Computed values

NH2/NH-terminated amorphous Si3N4 (4.3 NH2/nm², 4.3 NH/nm²), RuO4 adsorbed on a full inhibitor layer of butyltrihydroxysilane (bound by Si(nBu)(OH)3 + NH2* → SiC4H11O3* + NH3; 3.4 per nm²), 1.16 nm² cell by rev-vdW-DF2//r2SCAN+rVV10 (remark: not checked against measurements; one patch of a glass that a learned potential made; the slab has a lower form) -> E_ads of the molecule (negative = bound) -0.32 eV
clean Mo(110), MoCl5 adsorbed on a full inhibitor layer of ethanethiol (bound by EtSH → C2H5S* + ½ H2; 5.9 per nm²), 1.54 nm² cell by r2SCAN+rVV10 (remark: not checked against measurements; the adsorbed precursor is ionized, so this holds only at about one per cell) -> E_ads of the molecule (negative = bound) -2.60 eV